Computed values

## Cd35HgTe28Se8 (space group P-4m2)
r²SCAN+rVV10 results
formation energy: -0.51 eV per atom

## Zr6In2C3S6 (space group R-3)
r2SCAN results
formation energy: -1.31 eV per atom

## orthorhombic InS
HSEsol results
formation energy: -0.64 eV per atom
measured: formation enthalpy -138.1 kJ/mol (298.15 K)

## Ta2TiN5 (space group Cmcm)
r2SCAN results
formation energy: -1.11 eV per atom

## Cs3ZnF5 (space group I4/mcm)
r2SCAN results
formation energy: -2.83 eV per atom

## Zr16Ca3SrC12N8 (space group R-3m)
r2SCAN results
formation energy: -1.27 eV per atom

## TiBa2O4 (space group Fmm2)
HSE06 results
formation energy: -3.09 eV per atom
measured: TiBa2O4 (monoclinic, P21/c): formation enthalpy -2233.4 kJ/mol (298 K)

## Al12Ga4SiAs15 (space group I-43m)
r2SCAN results
formation energy: -0.52 eV per atom

## W3O8(SO4) (space group P21/c)
HSE06+D3 results
formation energy: -1.81 eV per atom

## AlLaSrGeO6 (space group P4/nmm)
r2SCAN results
formation energy: -3.06 eV per atom

## NaLi3Mo6Se8 (space group R-3)
r2SCAN results
formation energy: -0.87 eV per atom

## Sc7GaN7 (space group P4/mmm)
r2SCAN results
formation energy: -1.94 eV per atom

## NbTi4Sc3PbO16 (space group P-1)
r2SCAN results
formation energy: -3.24 eV per atom

## Na7BiS2 (space group I41md)
r²SCAN+rVV10 results
formation energy: -0.91 eV per atom

## TiPdPr2O7 (space group Imma)
PBEsol results
formation energy: -2.56 eV per atom

## Ir4Pb3O14 (space group R-3m)
r2SCAN results
formation energy: -1.00 eV per atom